Computed values

Within DD-PBE0 on HSE06 geometries, B_Ga–Mn_Ga in wurtzite gallium(III) nitride (charge +1, spin 3/2, about C1 symmetry, nucleus: Ga with 4 N at 1.94 to 1.98 Å, 3.12 Å from the atom with the most spin) is found to have a quadrupole coupling eQVzz/h of ⁶⁹Ga of 12.1 MHz and a net spin on the atom (in its Voronoi cell) of 0.011 electrons.